DFT results

Task: estimate the PBEsol result for Cr4Fe5 (space group I4/mmm).
Answer: elastic modulus C$_{13}$ 178.2 GPa, elastic modulus C$_{33}$ 377.6 GPa, elastic modulus C$_{44}$ 131.6 GPa, maximum site-projected spin moment 2.069 Bohr magnetons, VRH Poisson's ratio 0.298 and longitudinal wave speed c$_L$ in a polycrystal 6.871 km s⁻¹